## Sr2NiAuN in P4/mmm
PBEsol+DMFT results
largest lasting moment of a d shell in the paramagnet: 0.030 μB
largest instantaneous moment of a d shell: 0.714 μB

## In2Hf6N(0001) surface in P-3m1, 10.2 Å thick layer
r2SCAN+SOC results
surface energy: 1.9 J/m2

## CaRuO3 in Cmcm, Pt substituting for Ru, 1 in 6
r2SCAN results
density of states within about 0.4 eV of the Fermi level: 0.577 states/eV per atom

## filled β-Mn-type Pt2Mo3N, Cr_{Mo}, substituted fraction x = 1/12
HSE06 results
calculated gap between filled and empty levels: 0.000 eV

## Ga2S2Te, Bi_{Te} in a sheet, substituted fraction x = 1/12
HSE12s results
density of states within about 0.4 eV of the Fermi level: 0.166 states/eV per atom

## BaWN3 in C2/m, (001) surface, 12.4 Å film
r2SCAN results
electron affinity: 1.9 eV

## Al4CO4 in Cmc21, Pb substituting for Al (site 3 of 3), 3.12% Pb
N12 results
net spin moment of the cell: 1.001 μB
largest spin moment on one atom: 0.244 μB

## SrN in C2/m
HSE06 results
calculated band gap: 0.0 eV

## InAt3 in C2/m, Hg_{In}, substituted fraction x = 1/8
PET-MAD-S 1.6 (machine-learned potential) results
remark: doubtful: it includes the strain energy of another functional's geometry
substitution energy: 1.0 eV

## NbTi5(110) surface in Amm2, 7.8 Å thick layer
HSE06 results
calculated band gap: 0.0 eV

## Zn5Pd4Rh(101) surface in P4/mmm, 8.9 Å thick layer
r2SCAN results
surface energy: 1.8 J/m2

## AlZn2Ca4 in R-3m, Hg_{Al}, substituted fraction x = 1/4
PBEsol results
substitution energy: -0.8 eV

## W4Rh5Zn in P4/mmm, (110) surface, 3.9 Å film
r2SCAN results
mean distance to the nearest neighbour: 2.557 Å
distance between the film's outermost nuclei: 2.198 Å
shortest distance between two atoms: 2.505 Å

## NbTaSc2Ge2 in P-4m2
r2SCAN results
energy of formation: -0.7 eV/atom

## M'-type TaGdO4(010) surface, 16.4 Å thick layer
HSE06 results
remark: doubtful: the k-points may have missed a band edge, or a crossing of bands
electron affinity: 2.8 eV

## HfAg2BaSe4(001) surface in I222, 12.8 Å thick layer
r2SCAN results
electron affinity: 3.7 eV

## CoIrSrO6(11-20) surface in P312, 5.1 Å thick layer
PET-OMat-S (machine-learned potential) results
surface energy: 0.7 J/m2

## Ac2ZnMnO6 in C2/m, neutral Mn-on-Ac antisite, 30-atom cell
r2SCAN results
mean outward shift of the defect site's first shell of neighbours: -0.036 Å
largest shift of a host atom: 0.374 Å

## In2KClBr2 in I4/mmm, Sr_{K}, substituted fraction x = 1/5
HSE06 results
calculated widest gap near the Fermi level: 2.321 eV
calculated gap between filled and empty levels: 0.000 eV

## SnW2TaS8 in Imm2, Li_{i}⁰, 24-atom simulation cell, with respect to the elemental phases
r2SCAN+rVV10+SOC results
remark: doubtful: it includes the strain energy of another functional's geometry
defect formation energy: -1.8 eV

## Zr4GaCo in I422
r2SCAN results
density: 7.120 g/cm³
mean distance to the nearest neighbour: 2.747 Å
mean distance from Co to its 10 nearest neighbours: 2.775 Å
mean distance from Ga to its 10 nearest neighbours: 2.775 Å

## Cu4ScY5(110) surface in P4/mmm, 7.3 Å thick layer
PBEsol results
surface energy: 1.2 J/m2

## Hg4Si3GeS4 in Cm
PET-OMAD-S (machine-learned potential) results
shear modulus (Hill average): 13.18 GPa
Young's modulus (Hill average): 33.74 GPa
highest zone-centre vibration of the computed cell: 360.9 cm⁻¹
energy of mixing from HgGeS and HgSiS in the Pmn21 structure: -0.226 meV/atom
Poisson's ratio (Hill average): 0.280
longitudinal speed of sound in a polycrystal: 2.441 km/s

## PtKF6(11-20) surface in R-3m, 7.6 Å thick layer
PBEsol results
work function: 8.2 eV

## Mo4WTa(100) surface in Cmmm, 8.9 Å thick layer
PBEsol results
density of states within about 0.2 eV of the Fermi level: 0.766 states/eV per atom

## Al2BP3(100) surface in Imm2, 5.4 Å thick layer
HSE12s results
remark: doubtful: it includes the strain energy of another functional's geometry
surface energy: 1.1 J/m2

## AgLiC2(11-20) surface in P-6m2, 3.8 Å thick layer
optB88-vdW results
remark: doubtful: it includes the strain energy of another functional's geometry
surface energy: 0.4 J/m2

## Nb8Ti2Ge3Si3 in P1, Ti_{Si}⁰ (site 1 of 2), 32-site supercell
r2SCAN results
density of states within about 0.4 eV of the Fermi level: 0.643 states/eV per atom

## NiIr2(001) surface in Pnma, 15.8 Å thick layer
r2SCAN-L results
remark: doubtful: it includes the strain energy of another functional's geometry
surface energy: 2.3 J/m2

## TiNb2Ta2C5 in R3m, Hf_{Nb} (site 2 of 2), substituted fraction x = 1/8
LDA results
remark: doubtful: it includes the strain energy of another functional's geometry
substitution energy: -0.7 eV

## ZnPtHfMg(110) surface in F-43m, 6.8 Å thick layer
HSE06 results
calculated band gap: 0.0 eV

## tetragonal IrV, As_{V}, substituted fraction x = 1/16
PET-OMAD-S (machine-learned potential) results
remark: doubtful
substitution energy: 0.9 eV